Computed values

[DFT (LDA)] rhombohedral gallium(II) sulfide [R-3m, No. 166], chromium at the sulfur position, 12.5% Cr doping: cell spin magnetic moment = 3.933 μ_B, maximum local spin moment = 3.147 μ_B